Calculated properties

SbVSe4, sheet / PBE (remark: not the ground state) / height between the outermost atoms: 3.107 Å / lattice constant a: 3.620 Å / lattice constant b: 6.684 Å / mean distance from the V site to its 6 nearest neighbours: 2.542 Å
PbTiO3, sheet / PBEsol / height between the outermost atoms: 4.449 Å / lattice constant a: 5.149 Å / mean distance from the Pb site to its 3 nearest neighbours: 2.224 Å
BiSb3Se6, sheet / PBE (remark: doubtful: the cells may differ in a second way, such as a distortion that only some of them made, so their differences needn't come from the stated change) / height between the outermost atoms: 6.265 Å / lattice constant b: 21.32 Å
MgAl2H8, sheet, +0.5% in-plane biaxial strain / r2SCAN / height between the outermost atoms: 6.697 Å / shortest distance from Al to its first shell of neighbours: 1.574 Å / longest distance from Al to its first shell of neighbours: 1.624 Å